Relaxed structures from a DFT study of iPrOH adsorbed on fluorinated monoclinic HfO2(001), with 7.6 bridging F per nm²

They can include metastable forms and reference structures, such as a clean host or a free molecule. Learned potentials proposed many of the starting structures, and made any amorphous part.

A slab (C3F16H8Hf32O57), relaxed in r2SCAN+rVV10 with the first 28 atoms held:
116
Lattice="10.179 0 0 0 10.3684 0 0 0 31" pbc="T T F"
F 4.031 1.17 5
F 9.121 1.17 5
F 4.032 6.354 5
F 9.121 6.354 5
O 4.256 3.743 5.235
O 9.346 3.743 5.235
O 4.256 8.927 5.235
O 9.346 8.927 5.235
F 1.398 0.967 5.609
F 6.487 0.967 5.609
F 1.398 6.151 5.609
F 6.488 6.151 5.609
Hf 3.034 4.912 6.149
Hf 8.123 4.912 6.149
Hf 3.034 10.096 6.149
Hf 8.123 10.096 6.149
Hf 0.001 2.387 6.374
Hf 5.09 2.387 6.374
Hf 0.001 7.572 6.374
Hf 5.09 7.572 6.374
O 1.676 3.53 6.748
O 6.765 3.53 6.748
O 1.676 8.714 6.748
O 6.765 8.714 6.748
O 3.606 1.24 7.465
O 8.695 1.24 7.466
O 3.606 6.424 7.466
O 8.695 6.424 7.465
O 4.034 3.888 7.775
O 9.13 3.889 7.772
O 4.037 9.072 7.768
O 9.127 9.073 7.767
O 0.852 1.599 8.263
O 5.943 1.598 8.261
O 0.854 6.781 8.268
O 5.941 6.782 8.263
Hf 2.455 2.779 8.671
Hf 7.551 2.773 8.663
Hf 2.461 7.96 8.666
Hf 7.551 7.955 8.661
Hf 4.704 0.228 9.111
Hf 9.795 0.226 9.11
Hf 4.707 5.411 9.113
Hf 9.808 5.405 9.121
O 6.365 4.224 9.44
O 1.266 9.401 9.45
O 6.356 9.4 9.444
O 1.277 4.218 9.47
O 3.136 1.33 10.057
O 8.23 1.324 10.051
O 3.138 6.509 10.064
O 8.234 6.507 10.056
O 8.712 3.843 10.347
O 3.61 9.032 10.339
O 8.701 9.029 10.337
O 3.622 3.854 10.363
O 0.399 0.956 10.948
O 5.48 0.952 10.944
O 5.487 6.132 10.948
O 0.395 6.128 10.973
Hf 7.138 4.937 11.28
Hf 2.072 4.955 11.327
Hf 2.052 10.13 11.284
Hf 7.134 10.133 11.273
Hf 4.293 2.406 11.741
Hf 9.404 2.405 11.734
Hf 4.277 7.569 11.735
Hf 9.373 7.581 11.726
O 5.949 3.518 12.092
O 0.845 3.559 12.14
O 0.803 8.754 12.12
O 5.898 8.757 12.12
O 2.71 1.291 12.642
O 7.825 1.28 12.629
O 7.781 6.469 12.641
O 2.695 6.489 12.665
O 8.263 3.941 12.927
O 3.147 9.125 12.917
O 8.238 9.118 12.911
O 3.19 3.953 12.979
O 5.093 1.608 13.639
O 5.045 6.856 13.616
O 10.164 1.663 13.669
O 10.096 6.869 13.678
Hf 6.779 2.728 13.989
Hf 1.684 2.791 14.029
Hf 1.643 7.952 13.999
Hf 6.735 7.96 13.975
Hf 3.715 0.26 14.248
Hf 8.823 0.25 14.247
Hf 8.774 5.443 14.263
Hf 3.738 5.488 14.411
F 5.403 4.122 14.666
F 0.27 4.241 14.757
F 0.292 9.415 14.782
F 5.366 9.378 14.785
O 2.507 1.426 15.184
O 7.587 1.383 15.182
O 7.454 6.545 15.185
O 2.361 6.598 15.199
F 7.837 3.955 15.4
F 7.843 9.119 15.373
F 2.747 9.155 15.388
F 2.706 3.982 15.451
H 5.846 6.005 16.104
O 4.877 5.978 16.263
H 3.978 7.736 16.858
C 4.495 6.905 17.342
H 6.415 7.919 17.358
H 2.695 5.785 17.679
C 5.748 7.384 18.037
C 3.544 6.161 18.248
H 6.293 6.542 18.472
H 4.051 5.323 18.73
H 5.474 8.065 18.844
H 3.17 6.837 19.02

A slab (C3F16H8Hf32O57), relaxed in r2SCAN+rVV10 with the first 28 atoms held:
116
Lattice="10.179 0 0 0 10.3684 0 0 0 31" pbc="T T F"
F 4.031 1.17 5
F 9.121 1.17 5
F 4.032 6.354 5
F 9.121 6.354 5
O 4.256 3.743 5.235
O 9.346 3.743 5.235
O 4.256 8.927 5.235
O 9.346 8.927 5.235
F 1.398 0.967 5.609
F 6.487 0.967 5.609
F 1.398 6.151 5.609
F 6.488 6.151 5.609
Hf 3.034 4.912 6.149
Hf 8.123 4.912 6.149
Hf 3.034 10.096 6.149
Hf 8.123 10.096 6.149
Hf 0.001 2.387 6.374
Hf 5.09 2.387 6.374
Hf 0.001 7.572 6.374
Hf 5.09 7.572 6.374
O 1.676 3.53 6.748
O 6.765 3.53 6.748
O 1.676 8.714 6.748
O 6.765 8.714 6.748
O 3.606 1.24 7.465
O 8.695 1.24 7.466
O 3.606 6.424 7.466
O 8.695 6.424 7.465
O 4.037 3.888 7.768
O 9.127 3.889 7.767
O 4.034 9.073 7.775
O 9.13 9.074 7.771
O 0.854 1.597 8.267
O 5.941 1.598 8.262
O 0.852 6.784 8.263
O 5.943 6.782 8.261
Hf 2.461 2.777 8.666
Hf 7.551 2.772 8.661
Hf 2.455 7.963 8.672
Hf 7.551 7.957 8.663
Hf 4.707 0.227 9.113
Hf 9.808 0.222 9.121
Hf 4.704 5.413 9.111
Hf 9.795 5.411 9.109
O 1.266 4.217 9.45
O 6.356 4.217 9.444
O 6.365 9.408 9.44
O 1.277 9.403 9.47
O 3.138 1.326 10.063
O 8.234 1.324 10.057
O 3.136 6.515 10.057
O 8.23 6.508 10.051
O 3.61 3.849 10.339
O 8.701 3.845 10.337
O 8.712 9.028 10.347
O 3.623 9.039 10.364
O 5.487 0.948 10.948
O 0.399 6.141 10.948
O 5.48 6.137 10.944
O 0.395 0.944 10.972
Hf 2.053 4.947 11.284
Hf 7.135 4.95 11.273
Hf 2.073 10.14 11.327
Hf 7.138 10.122 11.28
Hf 4.277 2.386 11.735
Hf 9.373 2.398 11.726
Hf 4.293 7.591 11.741
Hf 9.404 7.59 11.734
O 0.803 3.571 12.12
O 5.898 3.574 12.121
O 0.845 8.745 12.14
O 5.949 8.703 12.093
O 7.782 1.286 12.641
O 2.711 6.476 12.642
O 7.825 6.465 12.629
O 2.695 1.306 12.665
O 3.147 3.942 12.917
O 8.238 3.935 12.911
O 8.263 9.126 12.927
O 3.19 9.138 12.979
O 5.045 1.672 13.615
O 5.093 6.793 13.639
O 10.097 1.686 13.678
O 10.164 6.848 13.67
Hf 1.643 2.769 13.999
Hf 6.735 2.777 13.975
Hf 6.779 7.914 13.99
Hf 1.684 7.976 14.029
Hf 3.715 5.445 14.248
Hf 8.823 5.436 14.247
Hf 8.775 0.26 14.263
Hf 3.739 0.305 14.411
F 5.403 9.307 14.668
F 0.291 4.231 14.782
F 5.366 4.194 14.785
F 0.27 9.426 14.757
O 2.361 1.416 15.198
O 7.455 1.362 15.185
O 2.507 6.612 15.184
O 7.587 6.569 15.182
F 7.842 3.936 15.372
F 2.746 3.973 15.388
F 7.837 9.141 15.4
F 2.706 9.168 15.451
H 5.847 0.825 16.102
O 4.879 0.8 16.262
H 3.981 2.564 16.843
C 4.498 1.737 17.334
H 6.416 2.755 17.34
H 2.698 0.62 17.683
C 5.753 2.222 18.023
C 3.548 1.001 18.248
H 6.301 1.385 18.462
H 4.056 0.167 18.736
H 5.478 2.907 18.826
H 3.176 1.683 19.014

A slab (C3F16H8Hf32O57), relaxed in r2SCAN+rVV10 with the first 28 atoms held:
116
Lattice="10.179 0 0 0 10.3684 0 0 0 31" pbc="T T F"
F 4.031 1.17 5
F 9.121 1.17 5
F 4.032 6.354 5
F 9.121 6.354 5
O 4.256 3.743 5.235
O 9.346 3.743 5.235
O 4.256 8.927 5.235
O 9.346 8.927 5.235
F 1.398 0.967 5.609
F 6.487 0.967 5.609
F 1.398 6.151 5.609
F 6.488 6.151 5.609
Hf 3.034 4.912 6.149
Hf 8.123 4.912 6.149
Hf 3.034 10.096 6.149
Hf 8.123 10.096 6.149
Hf 0.001 2.387 6.374
Hf 5.09 2.387 6.374
Hf 0.001 7.572 6.374
Hf 5.09 7.572 6.374
O 1.676 3.53 6.748
O 6.765 3.53 6.748
O 1.676 8.714 6.748
O 6.765 8.714 6.748
O 3.606 1.24 7.465
O 8.695 1.24 7.466
O 3.606 6.424 7.466
O 8.695 6.424 7.465
O 4.04 3.889 7.772
O 9.124 3.888 7.775
O 4.038 9.073 7.767
O 9.126 9.072 7.768
O 0.854 1.598 8.261
O 5.941 1.599 8.263
O 0.851 6.782 8.263
O 5.943 6.781 8.268
Hf 2.461 2.773 8.663
Hf 7.545 2.779 8.671
Hf 2.461 7.955 8.661
Hf 7.55 7.96 8.666
Hf 4.706 0.226 9.11
Hf 9.793 0.228 9.111
Hf 4.719 5.405 9.121
Hf 9.797 5.411 9.112
O 1.276 4.223 9.44
O 1.267 9.4 9.444
O 6.355 9.4 9.45
O 6.367 4.218 9.47
O 3.14 1.323 10.051
O 8.225 1.33 10.057
O 3.145 6.507 10.057
O 8.227 6.509 10.063
O 3.623 3.843 10.347
O 3.612 9.028 10.337
O 8.7 9.032 10.339
O 8.712 3.853 10.363
O 0.39 0.951 10.944
O 5.489 0.955 10.948
O 0.397 6.131 10.948
O 5.485 6.127 10.973
Hf 2.048 4.937 11.28
Hf 7.162 4.955 11.327
Hf 2.045 10.132 11.273
Hf 7.142 10.13 11.285
Hf 4.315 2.405 11.734
Hf 9.382 2.406 11.741
Hf 4.284 7.581 11.726
Hf 9.367 7.569 11.735
O 0.86 3.517 12.092
O 5.935 3.559 12.14
O 0.809 8.756 12.12
O 5.893 8.754 12.12
O 2.736 1.279 12.629
O 7.8 1.29 12.642
O 2.692 6.468 12.641
O 7.784 6.488 12.665
O 3.174 3.94 12.927
O 3.149 9.117 12.911
O 8.236 9.124 12.917
O 8.279 3.952 12.979
O 0.003 1.607 13.639
O 10.135 6.855 13.615
O 5.075 1.662 13.67
O 5.007 6.868 13.678
Hf 1.69 2.727 13.989
Hf 6.774 2.79 14.029
Hf 1.646 7.959 13.975
Hf 6.733 7.951 14
Hf 3.734 0.25 14.247
Hf 8.805 0.259 14.248
Hf 3.685 5.442 14.263
Hf 8.828 5.487 14.41
F 0.314 4.121 14.665
F 5.36 4.24 14.757
F 0.278 9.377 14.784
F 5.382 9.414 14.782
O 2.498 1.382 15.182
O 7.597 1.425 15.185
O 2.364 6.543 15.185
O 7.45 6.596 15.199
F 2.747 3.954 15.4
F 2.755 9.118 15.372
F 7.838 9.153 15.388
F 7.796 3.981 15.451
H 0.758 6.005 16.1
O 9.969 5.978 16.26
H 9.059 7.727 16.864
C 9.584 6.899 17.343
H 1.316 7.928 17.351
H 7.796 5.761 17.684
C 0.659 7.386 18.033
C 8.643 6.143 18.251
H 1.215 6.548 18.462
H 9.16 5.308 18.728
H 0.384 8.062 18.843
H 8.266 6.811 19.028
